Crystal  Symmetry  Case  Theory  Remark  Result  observed
Y2SiWO8  I-4  +1.5% strain applied along the [001] axis  GGA-PBEsol  -  theoretical VBM–CBM gap 2.86 eV  -
RbYTe2  P63/mmc  -  r2SCAN meta-GGA  -  cell volume per atom 37.6 A^3/atom  -
A15 Mo3Os  Pm-3n  (001)-plane biaxial strain: +2.4%  optB86b-vdW  -  average DOS within approximately ±0.2 eV of the Fermi level 1.098 states/eV per atom; total energy per atom referenced to zero strain 30.05 meV atom⁻¹; ⟨σ∥⟩ (tension positive) 12.57 GPa  -
Pb2HfTiO6  P4/mmm  -  GGA-PBEsol  without LO-TO splitting  highest phonon wavenumber at q = 0 (without LO–TO splitting) 751 cm⁻¹  -
ZnSnO2  P4/nmm  -  HSE06@PBE  -  theoretical VBM–CBM gap 1.93 eV  -
In2GaAlAs4  Pmm2  +3.6% shear strain between [100] and [001]  HSE06 hybrid DFT  -  theoretical Eg (direct) 0.769 eV  -
FeCoC2O6  R-3  -  GGA-PBEsol  doubtful: it includes the strain energy of another functional's geometry  E_form -1.18 eV/atom  -
CaPbCl4  P4/nmm  -  rev-vdW-DF2  -  effective mass of electrons 0.62 m_e  -
Al2O3 (aluminum oxide)  R3m  -0.75% strain applied along the [11-20] axis  GGA-PBE  -  cell parameter a 3.039 Å; c lattice constant 17.52 Å; ρ 3.648 g cm⁻³; average nearest-neighbor distance 1.879 Å; shortest bond length from O to its first coordination sphere 1.749 Å; maximum distance from O to its first-shell neighbors 2.019 Å  unstrained Al2O3 (phase not stated): density 3.9 g/cm³ (alumina)
CsTlHfF6  P3m1  -  GGA-PBE  doubtful  effective mass of electrons 1.06 m_e  -
Cr3GaB4  Pmmm  (001)-plane biaxial strain: +2.4%  SevenNet-l3i5 (machine-learned potential)  -  total energy per atom referenced to zero strain 10.69 meV atom⁻¹; ⟨σ∥⟩ (tension positive) 7.967 GPa  -
PbSi7  R3m  -  LAK  -  theoretical VBM–CBM gap 0.00 eV  -
ordered MgSn0.5Si0.5O3  R3  -  PBEsol+D3(BJ)  -  compression modulus 174 GPa  -
HfGeSi2O8  Immm  -  RPBE  -  lowest zone-center optical phonon frequency (negative if imaginary) 31.97 cm⁻¹  -
GeSiCSn  P3m1  -  r2SCAN meta-GGA  -  E_form 0.50 eV/atom  -
Cu2InAlO4  P-6m2  at 4 GPa  PBE+D3  doubtful: the differences between the cells may be largely numerical noise or rounding  direction-averaged hole mass mh (harmonic mean) 1.521 m_e  -